Simulation summary

r2SCAN+rVV10 predicts that the reaction [C5H7O2]* + Hf(NO3)4 → NO3* + [C5H7O2]Hf(NO3)3 at a full inhibitor layer of acetylacetone (enol) (bound by Hacac + NH2* → C5H7O2* + NH3; 3.4 per nm²) on amorphous Si₃N₄ with 4.3×10¹⁴ cm⁻² NH₂ and 4.3×10¹⁴ cm⁻² NH (cell footprint 1.16 nm²) (remark: not checked against measurements; a higher saddle may lie on the way; from a constrained structure, not a true saddle; its edge-sharing tetrahedra may be unusually reactive; one patch of a glass that a learned potential made; the slab has a lower form) has a transition-state energy relative to the separated reactants of 2.68 eV and an activation energy Ea referenced to the adsorbed state of 4.34 eV. r2SCAN+rVV10 gives the reaction O-[C4H12NSi]* + Ru(dmpd)2 → O-Ru(dmpd)* + [C4H12NSi]dmpd (Ru(dmpd)2 = bis(2,4-dimethylpentadienyl)ruthenium) at a full inhibitor layer of bis(dimethylamino)dimethylsilane (bound by SiMe2(NMe2)2 + H* → SiC4H12N* + C2H7N; 2.1 per nm²) on a-SiO₂ with a surface OH coverage of 4.1 per nm² (cell footprint 1.45 nm²) (remark: not checked against measurements; a higher saddle may lie on the way; a spectator ligand has slipped on or left its metal; one patch of a glass that a learned potential made; the slab has a lower form) a transition-state energy relative to the separated reactants of 3.76 eV and an activation energy Ea referenced to the adsorbed state of 4.63 eV. optB88-vdW//r2SCAN+rVV10 gives the reaction MoCl5 → MoCl4* + Cl* at a full inhibitor layer of tris(dimethylamino)(methyl)silane (bound by SiMe(NMe2)3 → SiC5H15N2* + C2H6N*; 1.3 per nm²), less one molecule per cell, on bare W(110) slab (cell footprint 1.48 nm²) (remark: not checked against measurements) a transition-state energy relative to the separated reactants of -5.80 eV, an activation energy Ea referenced to the adsorbed state of 0.54 eV and a transition-state energy difference between the inhibited and uninhibited surfaces (inhibited − uninhibited, each at its best site) of 0.20 eV. rev-vdW-DF2//r2SCAN+rVV10 gives the reaction Hf(NMe2)4 → C8H23HfN4* + H* (by C-H scission; Hf(NMe2)4 = tetrakis(dimethylamido)hafnium) at a full inhibitor layer of ethanethiol (bound by EtSH → C2H5S* + ½ H2; 6.3 per nm²) on bare Ru(0001) slab (cell footprint 1.57 nm²) (remark: not checked against measurements) a transition-state energy relative to the separated reactants of 2.36 eV, an activation energy Ea referenced to the adsorbed state of 2.85 eV and a transition-state energy difference between the inhibited and uninhibited surfaces (inhibited − uninhibited, each at its best site) of 5.20 eV. r2SCAN+rVV10 gives the reaction HfCl4 → HfCl3* + Cl* at a full inhibitor layer of CF3COOH (bound by CF3COOH → C2O2F3* + ½ H2; 6.1 per nm²), less one molecule per cell, on bare Cu(111) slab (cell footprint 1.48 nm²) (remark: not checked against measurements; the inhibitors move aside, over an unknown barrier; the top may be a constrained point on the way into the layer) a transition-state energy relative to the separated reactants of -0.40 eV and a transition-state energy difference between the inhibited and uninhibited surfaces (inhibited − uninhibited, each at its best site) of 0.71 eV. rev-vdW-DF2//r2SCAN+rVV10 gives the reaction O-[C6H11]* + HfCl4 → O-HfCl3* + [C6H11]Cl at a full inhibitor layer of 3-hexyne (bound by hexyne + H* → C6H11*; 2.5 per nm²) on a-HfO₂ with a surface OH coverage of 6.7 per nm² (cell footprint 1.19 nm²) (remark: not checked against measurements; from a constrained structure, not a true saddle; one patch of a glass that a learned potential made) a transition-state energy relative to the separated reactants of 0.82 eV and an activation energy Ea referenced to the adsorbed state of 1.88 eV. r2SCAN+rVV10 predicts that the reaction MoOCl4 → MoOCl3* + Cl* at a full inhibitor layer of butanethiol (bound by BuSH → C4H9S* + ½ H2; 5.6 per nm²), less one molecule per cell, on bare TiN(100) (1.78 nm² cell) (remark: not checked against measurements; from a constrained structure, not a true saddle; the inhibitors move aside, over an unknown barrier; the reference layer relaxed to a lower form; the top may be a constrained point on the way into the layer) has a transition-state energy relative to the separated reactants of -1.21 eV and a transition-state energy difference between the inhibited and uninhibited surfaces (inhibited − uninhibited, each at its best site) of 4.25 eV. r2SCAN+rVV10 predicts that the reaction O-[C3H9Si]* + HfCl4 → O-HfCl3* + [C3H9Si]Cl at a full inhibitor layer of (dimethylamino)trimethylsilane (bound by SiMe3(NMe2) + H* → SiC3H9* + C2H7N; 2.7 per nm²) on a-Al₂O₃ with a surface OH coverage of 7.2 per nm² (cell footprint 1.11 nm²) (remark: not checked against measurements; one patch of a glass that a learned potential made; the slab has a lower form) has a transition-state energy relative to the separated reactants of 0.46 eV, an activation energy Ea referenced to the adsorbed state of 1.23 eV, an E(adsorbed products) − E(separated reactants) of -0.39 eV and a ΔE, separated reactants → separated products of -0.84 eV. r2SCAN+rVV10 predicts that the reaction MoCl5 → MoCl4* + Cl* at a full inhibitor layer of acetic acid (bound by AcOH + OH* → C2H3O2* + H2O; 4.1 per nm²), less one molecule per cell, on a-TiO₂ with a surface OH coverage of 4.1 per nm² (cell footprint 1.46 nm²) (remark: not checked against measurements; one patch of a glass that a learned potential made) has a transition-state energy relative to the separated reactants of -0.36 eV, an activation energy Ea referenced to the adsorbed state of 0.87 eV, a transition-state energy difference between the inhibited and uninhibited surfaces (inhibited − uninhibited, each at its best site) of 1.05 eV and an E(adsorbed products) − E(separated reactants) of -0.73 eV.